Computed values

[r2SCAN+U] CrTaO₄ (chromium tantalum oxide) (Cmmm, No. 65): mean Bader basin volume (Cr) = 7.8 Å³, mean Bader basin volume (Ta) = 9.0 Å³, mean Bader basin volume (O) = 12.1 Å³
[r²SCAN] Sr-Zn-Al compound Sr₂Zn₂Al (C2/m, No. 12): mean Bader basin volume (Sr) = 22.4 Å³, mean Bader basin volume (Zn) = 32.6 Å³, mean Bader basin volume (Al) = 25.5 Å³
[r²SCAN] Ba-Mg-Zn compound BaMg₁₁Zn (C2/m, No. 12): mean Bader basin volume (Ba) = 30.9 Å³, mean Bader basin volume (Mg) = 18.6 Å³, mean Bader basin volume (Zn) = 54.7 Å³
[r²SCAN] Mg-Pd-Zn compound MgPdZn₃ (P2₁/m, No. 11): mean Bader basin volume (Mg) = 6.5 Å³, mean Bader basin volume (Pd) = 22.5 Å³, mean Bader basin volume (Zn) = 16.6 Å³
[r²SCAN] Co-Ni compound CoNi₂ (C2/m, No. 12): mean Bader basin volume (Co) = 10.4 Å³, mean Bader basin volume (Ni) = 10.6 Å³
[r²SCAN] Fr₂BiF₆ (francium bismuth fluoride) (P3̄m1, No. 164): mean Bader basin volume (Fr) = 38.5 Å³, mean Bader basin volume (Bi) = 14.7 Å³, mean Bader basin volume (F) = 17.1 Å³
[r2SCAN+rVV10] RbTlRhCl₆ (rubidium thallium rhodium chloride) (P312, No. 149): mean Bader basin volume (Rb) = 28.5 Å³, mean Bader basin volume (Tl) = 25.4 Å³, mean Bader basin volume (Rh) = 13.0 Å³, mean Bader basin volume (Cl) = 31.8 Å³
[r²SCAN] Sr₂Au₂Ge₃ (strontium gold germanide) (Cmcm, No. 63): mean Bader basin volume (Sr) = 18.8 Å³, mean Bader basin volume (Au) = 25.2 Å³, mean Bader basin volume (Ge) = 24.4 Å³
[r²SCAN] Na4AlSbO6 (C2): mean Bader basin volume (Na) = 7.6 Å³, mean Bader basin volume (Al) = 3.4 Å³, mean Bader basin volume (Sb) = 9.3 Å³, mean Bader basin volume (O) = 14.7 Å³
[r²SCAN] HgPa₂F₉ (mercury protactinium fluoride) (P6/mmm, No. 191): mean Bader basin volume (Hg) = 41.4 Å³, mean Bader basin volume (Pa) = 14.8 Å³, mean Bader basin volume (F) = 13.4 Å³
[r²SCAN] La3Pd2Pt2Ge4 (Immm): mean Bader basin volume (La) = 21.7 Å³, mean Bader basin volume (Pd) = 19.5 Å³, mean Bader basin volume (Pt) = 26.7 Å³, mean Bader basin volume (Ge) = 19.5 Å³
[r2SCAN+rVV10] Ca₂Sb₃ (calcium antimonide) (Pnna, No. 52): mean Bader basin volume (Ca) = 15.1 Å³, mean Bader basin volume (Sb) = 38.6 Å³